DyMn2Ge2 [I4/mmm]; r2SCAN; plasma energy: 1.71 eV; r.m.s. Fermi speed: 1.90 ×10⁵ m/s; ρ_0 × λ: 37.0 ×10⁻¹⁶ Ω m²; ħω_p,min: 1.55 eV; plasma frequency along the direction where it is highest: 1.99 eV; ρλ product along the best axis: 35.3 ×10⁻¹⁶ Ω m²
Ba7Nb4MoO20 [P3m1]; r2SCAN; electron occupation of the 5p subshell per barium atom: 5.9; normalized first moment of the occupied Ba 5p projected density of states about the VBM: -10.70 eV; electron occupation of the 4d subshell per niobium atom: 2.7; normalized first moment of the occupied Nb 4d projected density of states about the VBM: -3.19 eV; electron occupation of the 4d subshell per molybdenum atom: 3.5; normalized first moment of the occupied Mo 4d projected density of states about the VBM: -5.13 eV
Sr2Ir2Ga [C2/c]; r2SCAN; electron occupation of the 5d subshell per iridium atom: 8.4; E_F-referenced center of mass of the occupied Ir 5d partial DOS: -2.06 eV; electron occupation of the 4s subshell per gallium atom: 1.4; E_F-referenced center of mass of the occupied Ga 4s partial DOS: -6.40 eV; electron occupation of the 4p subshell per gallium atom: 2.4; E_F-referenced center of mass of the occupied Ga 4p partial DOS: -2.69 eV
Ca2Ag3F8 [C2/m]; r2SCAN; principal component of the electric field gradient at the calcium site: -1.89 ×10²¹ V/m²; quadrupole asymmetry parameter for calcium: 0.18; size of the Ca NMR quadrupolar coupling C_Q: 1.86 MHz; highest zero-field quadrupole resonance frequency of the Ca nuclei: 0.397 MHz
La3P2Te [P-3m1]; r2SCAN+rVV10 (remark: metallic, and in good metals electrons carry most of the heat); Pugh ratio (K/G): 1.73; P-wave velocity V_P: 4.73 km s⁻¹; transverse speed of sound: 2.70 km s⁻¹; mean sound speed: 3.00 km s⁻¹; Debye temperature (Θ_D): 289 K; amorphous limit of the lattice thermal conductivity: 0.59 W/(m·K)
Zr3Zn4Sn2 [C2/m]; r2SCAN; reflectance at 450 nm: 46 %; reflectance at 550 nm: 48 %; reflectance at 633 nm: 49 %; reflectance at 650 nm: 50 %
UVC2 [Pnma]; r2SCAN; electron occupation of the 6d subshell per uranium atom: 2.8; electron occupation of the 5f subshell per uranium atom: 2.7; E_F-referenced center of mass of the occupied U 5f partial DOS: -1.49 eV; electron occupation of the 3d subshell per vanadium atom: 3.7; E_F-referenced center of mass of the occupied V 3d partial DOS: -2.56 eV; electron occupation of the 2p subshell per carbon atom: 3.0
Zr3FeGe2 [Pnma]; r2SCAN; d_NN(Fe–Ge): 2.42 Å; d_NN(Zr–Fe): 2.64 Å; d_NN(Zr–Ge): 2.77 Å